DFT results

| Compound | Symmetry | System | Functional | Remark | Result |
|---|---|---|---|---|---|
| Si₂W | I4/mmm | Mg at an interstitial site | optB86b-vdW on r2SCAN geometries | not checked against measurements; may not be converged with the cell's size; it pushes an atom of Si off its site | solution energy of Mg relative to bulk Mg 6.39 eV |
| HfN | Fm-3m | F trapped at a vacancy of Hf, F next to 3 Hf and 4 N, including the vacancy's formation, F taken from HF with release of H2, removed Hf referred to the pure element | RPBE on rescaled r2SCAN geometries | not checked against measurements | solution energy without ZPE correction 2.96 eV; E_sol incl. r2SCAN ZPE 2.93 eV |
| Mo_i in amorphous Al₂O₃ | - | q = +2, midgap Fermi level, mean over the most stable site in each supercell | PBEsol on r2SCAN geometries | not checked against measurements; a learned potential made the glass; the glass settled further in some cells; this method may prefer other sites | solution energy referenced to bulk Mo 3.11 eV; solution energy referenced to the isolated Mo atom -4.00 eV |
| amorphous Si2N2O | - | one N2 molecule, at one cell's lowest site, centred 2.48 Å from the nearest atom of the undisturbed glass, closest contact N to O 2.48 Å | r2SCAN+rVV10 | not checked against measurements; a learned potential made the glass; for the intact gas, which may also react with the glass | binding energy of the dissolved species in the host (free gas as zero, negative if bound) 0.58 eV; ΔZPE of dissolution 0.06 eV |
| NTi | Fm-3m | one I atom captured by the Ti monovacancy, I coordinated by 6 N and 4 Ti, vacancy formation energy included, I from HI releasing H₂, removed Ti referenced to elemental Ti | r2SCAN+rVV10 on rescaled r2SCAN geometries | not checked against measurements | solution energy without ZPE correction 13.19 eV; E_sol incl. r2SCAN ZPE 13.22 eV |
| extra aluminum atom in a low-density model of amorphous SiO₂ | - | q = +2, midgap Fermi level, mean over the most stable site in each supercell | HSE06 on r2SCAN geometries | not checked against measurements; the glass is a bond-switching model; charge or spin leaves the guest in some cells | solution energy referenced to the isolated Al atom -0.93 eV |
| organosilicate glass (SiCOH) with CH3/Si = 2/3 (Si₂₇C₁₈O₄₅H₅₄ model) | - | one Ne atom, lowest-energy site in one cell, centered 2.87 Å from the nearest atom of the pristine glass, shortest contact Ne–H 2.90 Å | PBE0-D3(BJ) on r2SCAN+rVV10 geometries | not checked against measurements; the glass is a bond-switching model | binding energy of the dissolved species in the host (free gas as zero, negative if bound) -0.10 eV |
| Cu | Fm-3m | bound vacancy–helium pair, He with 12 Cu in its coordination shell, energy to create the vacancy included, uptake from He gas | r2SCAN+rVV10 on rescaled r2SCAN geometries | not checked against measurements | solution energy without ZPE correction 2.83 eV; E_sol incl. r2SCAN ZPE 2.90 eV |
| Sc₂O₃ (amorphous) | - | one H2O molecule, lowest-energy site in one cell, centered 1.58 Å from the nearest atom of the pristine glass, shortest contact H–O 1.40 Å | r2SCAN on r2SCAN+rVV10 geometries | not checked against measurements; a learned potential made the glass; bonds of the glass change; for the intact gas, which may also react with the glass | binding energy of the dissolved species in the host (free gas as zero, negative if bound) -0.26 eV |
| CNb | Fm-3m | Cu at an interstitial site | optB86b-vdW on r2SCAN geometries | not checked against measurements | solution energy of Cu relative to bulk Cu 5.55 eV |
| an extra Zn atom in organosilicate glass (SiCOH) with one methyl group to three Si | - | charge 0, mean over cells' lowest sites | DD-PBE0 on r2SCAN geometries | not checked against measurements; the glass is a bond-switching model | solution energy referenced to the isolated Zn atom 0.08 eV |
| isolated Ca atom dissolved in a-SiOₓ of composition x = 1.5 | - | for q = 0, averaged over cells with only the lowest-energy site of each counted | r2SCAN+rVV10 on r2SCAN geometries | not checked against measurements; the glass is a bond-switching model; charge or spin leaves the guest in some cells; the glass settled further in some cells | solution energy referenced to bulk Ca -0.42 eV; solution energy referenced to the isolated Ca atom -2.66 eV |
| Zn_i in amorphous TaN | - | optimized from starting points in the largest free-volume pockets, avg. over sites | r2SCAN | not checked against measurements; a learned potential made the glass; the glass settled further at some sites | solution energy referenced to bulk Zn 1.31 eV |
| Ti_i in amorphous Ta₅₀C₂₅N₂₅ | - | optimized from starting points in the largest free-volume pockets, avg. over sites | PBEsol on r2SCAN geometries | not checked against measurements; a learned potential made the glass; the glass settled further at some sites | solution energy referenced to bulk Ti -1.63 eV |
| an extra Sb atom in organosilicate glass (SiCOH) with two methyl groups to three Si | - | charge -1, Fermi level at mid-gap, mean over cells' lowest sites | PBEsol on r2SCAN geometries | not checked against measurements; the glass is a bond-switching model | solution energy referenced to bulk Sb 3.68 eV; solution energy referenced to the isolated Sb atom 0.58 eV |
| B₂Zr | P6/mmm | Mo at an interstitial site | r2SCAN | not checked against measurements; may not be converged with the cell's size; it pushes an atom of B off its site | solution energy of Mo relative to bulk Mo 12.11 eV |